Fe2AsBr (P3m1, no. 156), at 4 GPa
functional: r2SCAN
electronic DOS g(EF): 0.512 states/eV per atom
mean Fermi velocity ⟨vF⟩: 2.264 10⁵ m/s
degree of spin polarisation around EF: -15.79 %
maximum local spin moment: 2.660 μB